First-principles data

When Ag2KCsO4 (C2) (-2% (001) biaxial strain) is calculated with r²SCAN, the static dielectric constant is 6.6.

When GaAgSc (Imm2) is calculated with HSE, the calculated band gap is 0.00 eV.

When Sn2Si3C3 (Pm) (+1% biaxial strain in the (100) plane, other dimensions held) is calculated with optB88-vdW, the density of states within about 0.2 eV of the Fermi level is 0.190 states/eV per atom.

We ran WC on MgCa2NAs (P4/mmm) and found that its calculated band gap is 0.00 eV.

When Pt2Co (C2/m) is calculated with WC, the magnetic moment is 0.84 μB/atom.

We ran HSE on Al2Zn2Ca (P4/mmm) and found that its bulk modulus is 63 GPa.

When RuLaCa2Sr (P4/mmm) is calculated with MS-B86bl, the volume is 37.5 Å³/atom.

We ran evGW0@PBEsol on AlNaGeO4 (I-4) (lattice fixed to that of NaGaGeO4) and found that its calculated band gap is 7.34 eV.

We ran r²SCAN on In5As3SO2 (Pmm2) and found that its mean distance from O to its 2 nearest neighbours is 2.150 Å.

We ran r2SCANh on In2RbKAs2O (Cm) (+2.25% [010]/[100] shear strain) and found that its calculated band gap is 1.69 eV.

When CrVO4-type GaPO4 (Cmcm) is calculated with GGA-PBEsol, the formation energy is -2.15 eV/atom. In experiments on GaPO4 (trigonal, P3121), the formation enthalpy is -1413 kJ/mol.

We ran HSE03 on YCuSSe (P3m1) and found that its calculated smallest direct gap is 2.602 eV.

When Au3NbS3Te (R3m) is calculated with PET-OMat-S+D3(BJ) (machine-learned potential), the volume is 25.9 Å³/atom.

When Ir3ZrY2 (P-3m1) is calculated with GGA-PBEsol, the lowest optical phonon at the zone centre (negative if imaginary) is 65.12 cm⁻¹.

When BaIrAs2 (R-3m) is calculated with GGA-PBEsol, the resistivity at 300 K is 31.7 μΩ cm.

We ran HSE on beta-Ti4Bi2O11 (-1% (001) biaxial strain) (remark: without LO-TO splitting) and found that its highest zone-center phonon is 921 cm-1.